DFT results

Q: What does HSE06, as a correction to r²SCAN+rVV10 give for a (001) slab of Dy3CdO2(BH4)2Br4F (Pm) (remark: 4f levels left out)?
A: The HSE06 ionization potential is 7.92 eV and the depth of the HSE06 conduction band minimum below the vacuum level is 3.29 eV.